When Ni2Fe3W(PO4)6 [R3] is calculated with r2SCAN+U, the mean net atomic charge of Ni from Bader analysis is 1.46 e, the mean net atomic charge of Fe from Bader analysis is 2.07 e, the mean net atomic charge of W from Bader analysis is 2.99 e, the mean net atomic charge of P from Bader analysis is 3.90 e and the mean net atomic charge of O from Bader analysis is -1.48 e.